{"formula": "Mn2 O4 Sr2 Te1", "sg": "Pnma", "xc": "r²SCAN", "sizes of spin moments (with spin-orbit coupling, Mn) [μB]": 3.11}
{"formula": "K2AgMnBr5", "sg": "Cmc21", "xc": "r2SCAN+U+rVV10", "field gradient Vzz (Ag) [×10²¹ V/m²]": 4.32, "field gradient's asymmetry (Ag)": 0.60, "field gradient Vzz (Mn) [×10²¹ V/m²]": -1.47, "field gradient's asymmetry (Mn)": 0.54, "quadrupole coupling size (Mn) [MHz]": 11.7, "highest NQR line (Mn) [MHz]": 3.34}
{"formula": "As2 Sb3 Sc6 Se1", "sg": "C2/m", "xc": "r²SCAN", "formation energy [eV/atom]": -1.40}
{"formula": "C6 Cs2 Fe1 N6 Ni1", "sg": "Fm-3m", "xc": "r²SCAN", "elastic constant (C11) [GPa]": 137, "elastic constant (C12) [GPa]": 28.8, "elastic constant (C44) [GPa]": 8.5}
{"formula": "I1 Na1", "sg": "Fm-3m", "xc": "r2SCAN+rVV10", "electron effective mass [m_e]": 0.28}
{"formula": "Te5 Tl4 U1", "sg": "I4/m", "xc": "r2SCAN+rVV10", "formation energy [eV/atom]": -0.47}
{"formula": "Ag1 Ca1 La1 Se2 Te1", "sg": "Cmcm", "xc": "r2SCAN+rVV10", "mean Bader charge (Ag) [e]": 0.00, "mean Bader charge (Ca) [e]": 1.52, "mean Bader charge (La) [e]": 1.79, "mean Bader charge (Te) [e]": -0.99, "mean Bader charge (Se) [e]": -1.16}
{"formula": "K1 La1 S4 Ti1", "sg": "P21/m", "xc": "r2SCAN+rVV10", "calculated band gap [eV]": 2.41}
{"formula": "Hf2 Ni2 Ti3", "sg": "C2/m", "xc": "r²SCAN", "elastic constant (C11) [GPa]": 212, "elastic constant (C12) [GPa]": 120, "elastic constant (C13) [GPa]": 98.6, "elastic constant (C22) [GPa]": 159, "elastic constant (C23) [GPa]": 118, "elastic constant (C33) [GPa]": 185}
{"formula": "Br3 Li1 Na1 Tl1", "sg": "P21/m", "xc": "r2SCAN+rVV10 shifted to the HSE06 gap", "refractive index at long wavelengths": 1.87, "electronic permittivity": 3.50, "refractive index at 589 nm": 1.92, "birefringence at long wavelengths": 0.047, "birefringence at 589 nm": 0.056, "Abbe number": 23}
{"formula": "B4 Ce1 Re1", "sg": "Pbam", "xc": "r²SCAN", "plasma frequency [eV]": 2.06, "rms Fermi velocity [×10⁵ m/s]": 2.29, "resistivity times mean free path [×10⁻¹⁶ Ω m²]": 28.9, "lowest plasma frequency [eV]": 2.01, "highest plasma frequency [eV]": 2.11, "resistivity times mean free path along best axis [×10⁻¹⁶ Ω m²]": 26.7}
{"formula": "La1 Mg12", "sg": "I4/mmm", "xc": "r²SCAN", "absorption of a small sphere in water (400 to 700 nm) [μm²/μm³]": 11, "absorption of a small sphere in water (700 to 1350 nm) [μm²/μm³]": 2.4}
{"formula": "RhPt7B3", "sg": "Cm", "xc": "r²SCAN", "resistivity times mean free path along worst axis [×10⁻¹⁶ Ω m²]": 13.0}
{"formula": "Ge5 La2 Pd3", "sg": "Ibam", "xc": "r²SCAN", "bulk modulus [GPa]": 106}
{"formula": "Cs1 F6 Ga1 Ni1", "sg": "Imma", "xc": "r2SCAN+U", "calculated least direct gap [eV]": 4.94}
{"formula": "Ir6 Nb1 Ti5", "sg": "Immm", "xc": "r²SCAN", "absorption of a small sphere in water (400 to 700 nm) [μm²/μm³]": 8.0, "absorption of a small sphere in water (700 to 1350 nm) [μm²/μm³]": 3.1}